Formula, Space group, System, lab value, Method, Remark, Result
CaO8V4, Cm, -, -, r2SCAN+U, -, O vacancy formation energy E_vac at the surface 3.80 eV
As3PSi2Zn2, C2, -, -, hybrid DFT (HSE06), -, calculated Eg 1.80 eV
pyrite-type MgSe2, Pa-3, -, -, r2SCAN+rVV10, -, low-frequency dielectric constant 9.9
Hf3N4Sc2, R-3m, -, -, DFT (r2SCAN), the magnetic order is undecided, net magnetic moment μ 0.00 μ_B/atom
C15 Ir2Y, -, -, -, revTPSS, -, net magnetic moment μ 0.00 μ_B/atom
ZrMn6Ge6, P6/mmm, -, -, DFT (r2SCAN), -, degree of elongation of the equilibrium particle shape 1.09; flatness of the Wulff polyhedron 1; average surface energy of the equilibrium crystal shape 1.494 J/m2; energy of formation of a 5 nm nanocrystal -0.118 eV atom⁻¹; sphericity of the equilibrium crystal shape 0.96
SrAgSn, Pnma, "neutral Sr vacancy, Sr-rich", -, DFT (r2SCAN), -, E_f 3.08 eV
LiAcN, P4/nmm, -, -, DFT (r2SCAN), -, V/N 23.8 Å³ per atom
beta-Mg2O4Si, -, -, density 3.47 g/cm³ (wadsleyite), DFT (r2SCAN), -, crystallographic density Dx 3.47 g/cc; E_hull (compound itself excluded from the hull) 38 meV/atom; cohesive energy per atom 5.82 eV atom⁻¹
Pt2Cu, Pnma, (001) surface, -, DFT (r2SCAN), -, work function Φ 5.36 eV
Ga5MnV, Cmmm, -, -, DFT (r2SCAN), -, bulk modulus 108 GPa
thortveitite-type Mn2O7P2, -, -, -, r2SCAN+U, -, net magnetic moment μ 0.00 μ_B/atom